Calculated properties

| formula | space group | functional | cell volume per atom [Å³ per atom] |
|---|---|---|---|
| BeCd3S3Se | P4/mmm, tetragonal | r2SCAN | 19.6 |